First-principles data

PBEsol on HSE06 geometries predicts that an O vacancy with added N (charge 0; spin moment 1 μB; 1.3 Å into the amorphous InGaZnO4 from the interface; nearest its centre are N at 0.0 Å, Ga at 1.9 Å and In at 2.2 Å) in a stack of amorphous SiO2/amorphous InGaZnO4 heterostructure (remark: atoms' shifts narrowly missed their lab check; one small model of the interface) has an initial-state Ga 2p binding-energy shift caused by the defect (one atom 1.9 Å from the defect's centre) of 0.11 eV, an initial-state In 3d binding-energy shift caused by the defect (one atom 2.2 Å from the defect's centre, the lower in value of 2 sorts there) of -0.06 eV, an initial-state In 3d binding-energy shift caused by the defect (one atom 2.2 Å from the defect's centre, the higher in value of 2 sorts there) of 0.00 eV, an initial-state O 1s binding-energy shift caused by the defect (one atom 2.9 Å from the defect's centre, the lower in value of 2 sorts there) of -0.17 eV, an initial-state O 1s binding-energy shift caused by the defect (one atom 2.9 Å from the defect's centre, the higher in value of 2 sorts there) of 0.08 eV and an initial-state O 1s binding-energy shift caused by the defect (one atom 3.0 Å from the defect's centre, the lower in value of 2 sorts there) of -0.02 eV.
PBEsol on HSE06 geometries predicts that an N dangling bond (backed by three Ga) with S in place of the N (charge 0; 0.6 Å into the GaN from the interface at the N face (000-1) of GaN; nearest its centre are S at 0.0 Å, Ga at 2.2 Å and Ga at 2.2 Å) in a stack of Al2SiO5/GaN(0001) (remark: atoms' shifts narrowly missed their lab check; one small model of the interface) has an initial-state Ga 2p binding-energy shift caused by the defect (mean over 2 atoms 2.2 Å from the defect's centre) of 0.21 eV, an initial-state Ga 2p binding-energy shift caused by the defect (one atom 2.3 Å from the defect's centre) of 0.19 eV, an initial-state O 1s binding-energy shift caused by the defect (one atom 2.8 Å from the defect's centre) of -0.19 eV, an initial-state O 1s binding-energy shift caused by the defect (one atom 2.9 Å from the defect's centre) of -0.11 eV, an initial-state O 1s binding-energy shift caused by the defect (one atom 3.1 Å from the defect's centre) of -0.08 eV and an initial-state N 1s binding-energy shift caused by the defect (mean over 2 atoms 3.2 Å from the defect's centre) of -0.01 eV.